Ge2Te3 (P-31m); the bands' velocities (r2SCAN, with PBEsol's spin-orbit correction); ω_p (r2SCAN + SOC correction, if any): 2.34 eV
GeScTeZr (R3m, #160), spin-orbit: if heavy; the bands' velocities (r2SCAN, with PBEsol's spin-orbit correction); ω_p (r2SCAN + SOC correction, if any): 3.83 eV
Rh3AlBi2 (P-62m), spin-orbit: if heavy; the bands' velocities (r2SCAN, with PBEsol's spin-orbit correction); ω_p (r2SCAN + SOC correction, if any): 4.64 eV
N6Ta5 (P63/mcm, #193); the bands' velocities (r2SCAN, with PBEsol's spin-orbit correction); ω_p (r2SCAN + SOC correction, if any): 2.92 eV
BiSc2Te (Pbcm, #57); the bands' velocities (r2SCAN, with PBEsol's spin-orbit correction); ω_p (r2SCAN + SOC correction, if any): 2.95 eV
potarite (HgPd), spin-orbit: if heavy; the bands' velocities (r2SCAN, with PBEsol's spin-orbit correction); ω_p (r2SCAN + SOC correction, if any): 6.55 eV
Ag2LuPd2 (Cmmm, #65), spin-orbit: if heavy; the bands' velocities (r2SCAN, with PBEsol's spin-orbit correction); ω_p (r2SCAN + SOC correction, if any): 3.89 eV
Mo2NTa (P4/nmm, #129), spin-orbit: if heavy; the bands' velocities (r2SCAN, with PBEsol's spin-orbit correction); ω_p (r2SCAN + SOC correction, if any): 4.87 eV